## NaSr2O6I (Fm-3m, no. 225)
DFT-r2SCAN results
volume: 13 Å³/atom